Computed values

In2LiPS2 [I-4m2] / HSE06 (remark: doubtful: it includes the strain energy of another functional's geometry) / formation energy per atom: -0.80 eV per atom
MoNi5 [Cmmm], at 2 GPa / PBEsol / density of states within about 0.2 eV of the Fermi energy: 0.902 states/eV per atom